Crystal	Case	Theory	Remark	Result
free-standing (010) slab of polar orthorhombic (Pca21) HfO2 with 4 cation layers	polarization along c, fluorine substituted for oxygen 2:1 on both surfaces, 2 O replaced per surface per 26 Å² cell	r²SCAN on r²SCAN+rVV10 geometries	not checked against measurements; the bare film is only metastable; it may have no barrier to the lower form; only metastable	reaction energy relative to the bare film per O replaced by 2 F, consuming HF and releasing H2O (negative if favorable) -2.586 eV
substrate-free Hf0.5Zr0.5O2 film 6 cation layers thick, cut parallel to the (010) plane of the antipolar Pbca crystal	hkl relative to a 10.0 Å × 5.2 Å × 5.1 Å cell, alternating Hf and Zr cation planes, each surface covered with 2 H2O per 51 Å² cell	LDA on r²SCAN+rVV10 geometries	the same calculation in r2SCAN+rVV10 missed its lab check; the bare film is only metastable	mean H2O uptake energy per molecule, relative to the adsorbate-free film (negative if downhill) -2.535 eV
free-standing (011) slab of polar orthorhombic (Pca21) ZrO2 with 8 cation layers	top and bottom surfaces each with 3 adsorbed H2O per 38 Å² cell, polar direction c	LDA on r²SCAN+rVV10 geometries	the same calculation in r2SCAN+rVV10 missed its lab check; includes the effect of the field from its faces' net charge; the bare film is only metastable	mean H2O uptake energy per molecule, relative to the adsorbate-free film (negative if downhill) -1.697 eV